First-principles data

Within revPBE0, Ca3Hf2O7 (space group I4/mmm) is found to have a computed bandgap of 5.92 eV. MgZn5O6 (space group P-3m1) was studied in hybrid DFT (HSE06), where its computed bandgap equals 3.10 eV. Within GLLB-SC, SrMg3Ge2 (space group Pn-3m) is found to have a computed bandgap of 0.96 eV. Within DFT (PBEsol), Ti2Ru3Al (space group P4/mmm) is found to have a computed bandgap of 0.00 eV. Within HISS+SOC, HfNbCSb (space group P63mc) is found to have a computed bandgap of 0.00 eV. LiCaZnF6 (space group P312) (on the lattice of LiSrZnF6) was studied in DFT (r2SCAN) (remark: doubtful: a missing or small moment may come from starting with too little spin, or none), where its computed bandgap equals 0.00 eV. Within HSEsol+SOC, ZnCd3STe3 (space group Cm) is found to have a computed bandgap of 1.36 eV. Within hybrid DFT (HSE06), L12 TaRh3 (+4.5% shear strain between [110] and [001]) is found to have a computed bandgap of 0.00 eV. Within HISS+SOC, Y3Cu2Ag (space group P4/mmm) is found to have a computed bandgap of 0.00 eV. Pb3Si2 (space group R-3m) (on the lattice of Sn3Si2) was studied in optB88-vdW, where its computed bandgap equals 0.00 eV. Within GFN1-xTB (tight binding), silver zinc iodide (space group P-42m) is found to have a computed bandgap of 2.64 eV. NiAl4 (space group I4/mmm) was studied in DFT (r2SCAN), where its computed bandgap equals 0.00 eV. Within RS-DDH+SOC, Ba6S5Te (space group C2/m) (+2.25% shear strain between [001] and [010]) is found to have a computed bandgap of 3.17 eV. MgZrPdAl (space group F-43m) was studied in OFR2, where its computed bandgap equals 0.00 eV. chalcostibite CuSbS2 (space group Pnma) (+1.2% uniaxial strain along [100]) was studied in MS-PBEl, where its computed bandgap equals 0.88 eV. Measurements on unstrained CuSbS2 (Pnma) find a band gap of 1.5 eV (approximate). Hf2Ti2CN3 (space group P3m1) was studied in DFT (PBEsol), where its computed bandgap equals 0.00 eV. Within B1WC, GeSi5 (space group I-4m2) (-2.4% uniaxial strain along [001], other dimensions held) is found to have a computed bandgap of 0.93 eV. MgZrNi2 (space group P4/mmm) was studied in PBEsol+DMFT, where its computed bandgap equals 0.00 eV. Within GW (G₀W₀@r2SCAN), Mg2HfTiO6 (space group R3) is found to have a computed bandgap of 5.98 eV. Within hybrid DFT (HSE06), Cd4ZnHgSe6 (space group Cm) is found to have a computed bandgap of 1.16 eV. manganese(II) niobate (space group C2/m) was studied in RS-DDH, where its computed bandgap equals 3.70 eV. L12 Pd3Cu was studied in hybrid DFT (HSE06), where its computed bandgap equals 0.00 eV. Within GW (G₀W₀@r2SCAN), monoclinic gallium sesquioxide (+1% uniaxial strain along [010]) is found to have a computed bandgap of 4.51 eV. When unstrained Ga2O3 (monoclinic, C2/m) is measured, the band gap is 4.9 eV. Ga4Al2BSb7 (space group R3m) was studied in hybrid DFT (HSE06), where its computed bandgap equals 0.00 eV.